{"compound": "AlYS₃", "space_group": "P6₃/mmc, hexagonal", "system": "2.5 GPa", "method": "DFT-LDA", "ΔH relative to Pm3̄m [meV per atom]": -349.6}
{"compound": "rhombohedral perovskite AlLaO₃", "system": "9 GPa", "method": "SevenNet-l3i5 (machine-learned potential)", "ΔH relative to Pm3̄m [meV per atom]": -3.44}
{"compound": "HgCsBr₃", "space_group": "I4/mcm, tetragonal", "system": "0.5 GPa", "method": "PET-OMat-S (machine-learned potential)", "ΔH relative to Pm3̄m [meV per atom]": -0.75}
{"compound": "cubic perovskite TiBaO₃", "system": "under 4 GPa, starting from the orthorhombic Imma phase", "method": "PBEsol+U", "remark": "doubtful: it includes the strain energy of another functional's geometry", "ΔH relative to Pm3̄m [meV per atom]": -0.16}
{"compound": "bcc Sn", "system": "0.5 GPa", "method": "PET-MAD-S 1.6 (machine-learned potential)", "ΔH relative to Pm3̄m [meV per atom]": 89.15}
{"compound": "tetragonal perovskite SnSrO₃", "system": "2.5 GPa", "method": "PET-MAD-S 1.6 (machine-learned potential)", "ΔH relative to Pm3̄m [meV per atom]": -28.61}